formula  space group  functional  result
monoclinic Sm₃ReO₈  P2₁/c, #14  r²SCAN  theoretical density 8.27 g/cm3; ΔE vs. competing phases -104 meV atom⁻¹
trigonal BiInGeO₆  P312, #149  r2SCAN+rVV10  theoretical density 7.69 g/cm3; ΔE vs. competing phases 78 meV atom⁻¹; cohesive energy of the solid 4.42 eV/atom